When diffusion of the Si self-interstitial along the coincidence interface of tetragonal WSi2(110) with N-terminated TiN(111) (matched at 4:9 surface cells, rotated by 0.2°, TiN strained by 1.2% and 0.4%) is calculated with RPBE (remark: the same calculation in r2SCAN missed its lab check; an idealized interface), the migration barrier in the easiest direction minus the bulk's, plus the segregation energy is -4.83 eV.

When an ordered monolayer of the phosphonic acid C7H9O3P (R-PO(OH)2 → RPO3H* + ½ H2, R = benzyl) on clean cobalt (0001) surface (3.81 molecules per nm², 2 per cell) is calculated with r²SCAN+rVV10 on rev-vdW-DF2 geometries (remark: not checked against measurements; uncertain by about 0.2 μB), the change in the ferromagnetic slab's spin moment on coating is 0.4 μB per molecule.

When CoSi₂ (cobalt disilicide) (space group No. 225) (fluorite-type structure, in tension along [211], other stresses relaxed) is calculated with DFT (r2SCAN) (remark: past the first instability in r2SCAN), the true tensile stress (at 17.5% tensile strain) is 26.3 GPa, the true tensile stress (at 20% tensile strain) is 29.6 GPa, the true tensile stress (at 22.5% tensile strain) is 31.9 GPa, the true tensile stress (at 25% tensile strain) is 32.6 GPa, the true tensile stress (at 26.2% tensile strain) is 32.2 GPa and the true tensile stress (at 27.5% tensile strain) is 29.8 GPa.

We ran HSE06-D3(BJ)//r²SCAN+rVV10 on the reaction Ta-N-H* + AlCl3 → Ta-N-AlCl2* + HCl (next cycle's ligand exchange; following N-H* + TaCl5 → N-TaCl4* + HCl and then N-TaCl4* + NH3 → N-TaCl3(NH2)* + HCl and then N-TaCl3(NH2)* + NH3 → N-TaCl2(NH2)2* + HCl and then N-TaCl2(NH2)2* + NH3 → N-TaCl(NH2)3* + HCl and then N-TaCl(NH2)3* + NH3 → N-Ta(NH2)4* + HCl; the grafted Ta is bonded to one NH of the surface) on β-Si₃N₄(0001) terminated with 6.0 NH₂ and 6.0 NH groups per nm² (1.50 nm² cell) (remark: not checked against measurements) and found that its adsorption energy before reaction (negative if bound) is -2.89 eV, its reaction energy (from the separated reactants to the separated products) is -0.83 eV, its reaction energy (from the separated reactants to the separated products, at the best site found) is -1.36 eV, its reaction energy (from the separated reactants to the adsorbed products, before desorption) is -2.65 eV and its desorption energy of the gaseous product is 1.82 eV.

When the reaction Al(CH3)(Cp)* → Al(CH3)* + (Cp)* on Al/Cu-terminated η2-CuAl(001) (axes b < c < a) is calculated with rev-vdW-DF2 (remark: the saddle has no imaginary mode on a rigid slab), the Al-C distance in the transition state (breaking bond) is 3.17 Å and the zero-point correction to the forward barrier is -0.01 eV.

We ran harmonic transition-state theory on RPBE//rev-vdW-DF2 on the reaction Ti(CH3)2Cp2* → Ti(CH3)Cp2* + CH3* on Si/Ti-terminated Ti5Si3(0001) (remark: the program warned about an electronic state; an adsorbate's ring lies on the surface, and has nearly left its metal) and found that its log10 of the backward rate constant in s⁻¹ (300 °C, per site at unit coverages) is -14.0.

We ran LAK on r²SCAN geometries on an O atom (of a hydroxyl; neighbours Ga at 1.90 Å (which has 4 O), Ga at 2.15 Å (6 O), In at 2.59 Å (5 O); H at 0.986 Å; 0.99 Å from the defect) at interstitial H (charge +1; as a hydroxyl; nearest metals Ga at 2.3 Å, Ga at 2.7 Å, In at 2.7 Å, Ga at 2.8 Å and Ga at 2.9 Å) in amorphous indium gallium oxide with an atomic In:Ga ratio of 1:2 (remark: such values missed their lab check; a learned potential made the glass; includes a lasting rearrangement of the glass) and found that its quadrupole coupling C_Q of ¹⁷O is 5.69 MHz and its field-gradient asymmetry η is 0.75.

We ran r²SCAN+rVV10 on SiH3NMe2 on the bare TaC(100) surface (coverage 0.78 per nm², intact) and found that its net Bader charge on the adsorbate is 0.14 e and its work function change on adsorption is -0.30 eV.